| Crystal | Space group | Case | Functional | Remark | Result |
|---|---|---|---|---|---|
| PbFCl-type BaFCl | - | neutral Cl monovacancy, supercell of 24 atoms | HSE06@PBE | - | calculated widest DOS gap near the Fermi level E$_F$ 5.200 eV; calculated energy gap between occupied and unoccupied states 1.096 eV; M$_{tot}$ per cell 1 Bohr magnetons; largest local magnetic moment (spin contribution) 0.016 Bohr magnetons |
| Mo (molybdenum) | - | (001)-oriented surface, 6.3-Å-thick slab | DFT (r2SCAN) | - | density of states within about 0.2 eV of the Fermi energy 1.171 states/eV per atom |
| TiSiO$_4$ (titanium orthosilicate) | P321, trigonal | - | DFT-PBEsol | - | lattice parameter along the a axis 5.273 Å; cell parameter along the c axis 9.305 Å |
| (0001) ilmenite-type zinc metatitanate surface | R$\bar{3}$, rhombohedral | 9.2-Å-thick slab | DFT (r2SCAN) | - | ionization potential (IP) 6.63 eV |
| (001) ordered Hf$_{0.5}$Ti$_{0.5}$O$_2$ surface | P2/c, monoclinic | 7.7-Å-thick slab | DFT-PBE | - | surface energy per unit area 1.03 J/m² |
| ordered Sc$_{0.4}$In$_{0.4}$Al$_{0.2}$N | R3m, rhombohedral | neutral In monovacancy (site 2 of 2), supercell size: 40 atoms, reference: pure elements | DFT-PBE | doubtful: it includes the strain energy of another functional's geometry | formation enthalpy 3.87 eV |
| ordered CsPbI$_{0.5}$Cl$_{1.5}$Br | Fmmm, orthorhombic | - | DFT-PBEsol | - | electron effective mass m* 0.20 m0 |
| ordered W$_{0.5}$Mo$_{0.5}$S$_{1.5}$Te$_{0.5}$ | Imm2, orthorhombic | - | PBE+D3(BJ) | - | calculated energy gap between occupied and unoccupied states 0.151 eV |
| (11$\bar{2}$0) WC-type niobium(III) nitride surface | P$\bar{6}$m2, hexagonal | 7.3-Å-thick slab | DFT-PBEsol | - | density of states within about 0.2 eV of the Fermi energy 0.551 states/eV per atom |
| ε-gallium monoselenide | - | 2D sheet, 3-layer slab | PBE+D3(BJ) | - | cleavage energy E$_{cl}$ 0.30 J/m² |
| NaAu2CdGe2 | Imm2 | - | DFT-PBE | - | V/N 20.9 Å³/atom |
| NbSiC$_2$ | P3m1, trigonal | - | PET-OMat-S (machine-learned potential) | - | lowest optical-branch frequency at the BZ center (negative for an imaginary mode) 64.40 cm-1 |